We ran SCAN on a 2D sheet of Ti2Te2P (two layers, turned 180°, Te over Te) and found that its work function is 5.0 eV.
When a 2D sheet of GeSb2S4 (two layers, turned 180°, S over Ge) is calculated with LDA (remark: doubtful), the work function is 6.0 eV.
When a 2D sheet of C (two layers, parallel, C over C) is calculated with LDA (remark: doubtful), the work function is 4.5 eV.
We ran r2SCAN+D3(BJ) on a 2D sheet of TaS2 (two layers, parallel, S over a deeper S) and found that its work function is 5.1 eV.
We ran LDA on a 2D sheet of HgGeSe2 (two layers, turned 180°, Se over Hg) (remark: doubtful) and found that its work function is 5.7 eV.
When a sheet of ZnIn2S4 (two layers, parallel, S over S) is calculated with PBE+D3(BJ) (remark: doubtful), the work function is 6.8 eV.
We ran LDA on a 2D sheet of Ge2SbScSe5 (two layers, parallel, Se over a deeper Se) (remark: doubtful) and found that its work function is 4.0 eV.
We ran revPBE+D3(BJ) on a 2D sheet of SnSeTe (two layers, parallel, Te over Te) (remark: doubtful) and found that its work function is 5.2 eV.
When a 2D sheet of VS2 (two layers, turned 180°, S over V) is calculated with PBE+D3(BJ), the work function is 6.0 eV.
We ran r2SCAN+D3(BJ) on a 2D sheet of MoSTe (two layers, parallel, Te over Mo) (remark: doubtful) and found that its work function is 6.0 eV.
When a sheet of CoO2 (two layers, parallel, O over O) is calculated with r2SCAN+D3(BJ), the work function is 8.1 eV.
When a 2D sheet of GeBiSbSe4 (two layers, turned 180°, Se over a deeper Se) is calculated with rSCAN (remark: doubtful), the work function is 4.8 eV.
We ran LDA on a 2D sheet of YCl (two layers, turned 180°, Cl over Cl) and found that its work function is 5.0 eV.
We ran PBE+D3(BJ) on a 2D sheet of TaSe2 (two layers, parallel, Se over Se) and found that its work function is 5.4 eV.
We ran PBEsol on a 2D sheet of HfSTe (two layers, turned 180°, Te over Hf) (remark: doubtful) and found that its work function is 5.0 eV.
When a 2D sheet of GeSc2Se2Te2 (two layers, turned 180°, Se over Te) is calculated with LDA (remark: doubtful), the work function is 5.2 eV.
We ran LDA on a sheet of PtTe2 (two layers, parallel, Te over a deeper Te) and found that its work function is 4.6 eV.
When a sheet of Cr2Se2Te (two layers, parallel, Te over a deeper Se) is calculated with rev-vdW-DF2 (remark: doubtful), the work function is 5.4 eV.
When a 2D sheet of ordered Zr0.5Ti0.5Br (two layers, parallel, Br over a hollow) is calculated with LDA (remark: doubtful), the work function is 4.4 eV.
We ran rev-vdW-DF2 on a 2D sheet of TaSSe (two layers, parallel, Se over S) (remark: doubtful) and found that its work function is 5.9 eV.
When a 2D sheet of VTe2 is calculated with LDA, the work function is 4.9 eV.
When a 2D sheet of TiSe2 is calculated with LDA, the work function is 5.5 eV.
When a sheet of NbS2 (two layers, turned 180°, S over a hollow) is calculated with LDA, the work function is 6.3 eV.
We ran rSCAN on a 2D sheet of ZrSeTe (remark: doubtful) and found that its work function is 5.0 eV.